Formula; Space group; Case; Theory; Remark; net spin magnetization integrated over the cell [μB]; Maximum spin magnetic moment on a single atom [μB]
cubic inverse perovskite Ca₃GeO; -; W-on-Ca substitution, 1 in 24; r2SCAN; doubtful: the moment doesn't fit the electron count, so bands are partly filled on this k-mesh; 3; 1.715
W₂Mo₂STe₇; P1, no. 1; Sb-on-Te substitution (site 6 of 7), 1 in 14; r2SCAN+rVV10; doubtful: the moment doesn't fit the electron count, so bands are partly filled on this k-mesh; 0.551; 0.118
Al4CO4; Cmc21; Br substituting for O (site 2 of 3), 1 in 16; r2SCAN+D3(BJ)-ATM; -; 1; 0.098
beta-magnesium molybdate; -; Cr-on-Mg substitution (site 1 of 2), 1 in 4; PBEsol+U; -; 4; 3.678